{"compound": "(SCl2)(POCl3)", "space_group": "C2/m, #12", "method": "r²SCAN+D4", "density [g/cm³]": 1.98, "energy above competing phases [meV/atom]": 46}
{"compound": "Rb3Ag2O4", "space_group": "Cmcm, #63", "method": "DFT (r2SCAN)", "largest atomic moment [μB]": 0.37, "magnetisation [T]": 0.00, "lead of parallel spins over the best other order [meV per magnetic atom]": -17}
{"compound": "URuSb", "space_group": "P-62m, #189", "method": "DFT (PBE)", "magnetic moment [μB per atom]": 0.71}
{"compound": "BaAl2Se4", "space_group": "P4/nbm, #125", "method": "HSEsol", "theoretical band gap [eV]": 3.81}
{"compound": "Co4Be3B", "space_group": "Im-3m, #229", "method": "DFT (r2SCAN)", "formation energy [eV per atom]": -0.20}
{"compound": "KLi2Bi", "space_group": "Pmmn", "method": "hybrid DFT (HSE06)", "theoretical band gap [eV]": 0.83}
{"compound": "RbNa5As2", "space_group": "P3m1, #156", "method": "hybrid DFT (HSE06)", "theoretical band gap [eV]": 0.43}
{"compound": "LaPdSi", "space_group": "P63/mmc, #194", "method": "DFT (PBE)", "density [g/cm³]": 6.69, "energy above competing phases [meV/atom]": 27, "cohesive energy [eV/atom]": 5.08, "states at Fermi level [per eV per atom]": 0.90}
{"compound": "Zr2SbSe5I", "space_group": "C2/m, #12", "method": "r²SCAN+rVV10", "volume [Å³ per atom]": 28.6}
{"compound": "Cs2ThBr6", "space_group": "Fm-3m, #225", "system": "compare: mixture", "method": "DFT (PBEsol)", "band gap in PBEsol [eV]": 4.07}
{"compound": "PO2Cl3", "space_group": "P21, #4", "method": "DFT (r2SCAN)", "density [g/cm³]": 1.79, "energy above competing phases [meV/atom]": 169, "cohesive energy [eV/atom]": 3.19}
{"compound": "Ti2N", "space_group": "R-3m", "measured": "Ti2N (P42/mnm): density = 4.91 g/cm³ (X-ray density)", "method": "DFT (r2SCAN)", "density [g/cm³]": 4.87, "energy above competing phases [meV/atom]": 84, "cohesive energy [eV/atom]": 6.09, "states at Fermi level [per eV per atom]": 0.80}
{"compound": "La2Al3SiH2", "space_group": "P1, #1", "method": "DFT (r2SCAN)", "formation energy [eV per atom]": -0.55}
{"compound": "BaMg(BF4)F3", "space_group": "R-3, #148", "method": "DFT (r2SCAN)", "formation energy [eV per atom]": -3.70}
{"compound": "Co2AlB2", "space_group": "Cmmm", "method": "DFT (PBE)", "formation energy [eV per atom]": -0.34}
{"compound": "BaBi2Sb", "space_group": "P4/mmm, #123", "method": "optB86b-vdW", "magnetic moment [μB per atom]": 0.00}